Simulation summary

At the PBEsol at r2SCAN's lattice level, the N_O–V_Al pair in theta-Al2O3 (q = +4, 3-coordinate O site, point group Cs) (remark: the structure may be metastable in r2SCAN) shows an average distance between the defect N and its 3 neighbouring O atoms in a supercell of 100 lattice sites sampled at a single k-point of 1.257 Å.